Calculated properties

## a-SiO₂ (4.1 OH/nm²), band of the antisymmetric Si-O stretch of O bonded to two Si (the higher in wavenumber of 2 such; one mode per cell) at the reacting site after the step O-H* + O-Si(nPr)Cl2* → (O)2Si(nPr)Cl* + HCl (earlier: Si(nPr)Cl3 binds at O-H and loses Cl as HCl), 1.5 nm² cell
GGA-PBEsol results
remark: one small patch, and a learned potential made the glass; the product may have lower forms
mean bond length ⟨r⟩ of the stretching bonds: 1.640 Å